Simulation summary

Compound & Symmetry & Case & Functional & Calculated E$_{LUMO}$ − E$_{HOMO}$ [eV] & Total spin magnetic moment of the cell [μB] & Maximum local spin moment [μB] \\
\hline
Li$_{7}$TaO$_{6}$ & R3, #146 & Sn$_\text{Li}$ (site 1 of 3), substituted fraction x = 1/14 & DD-r2SCANH & 2.647 & 1 & 0.212 \\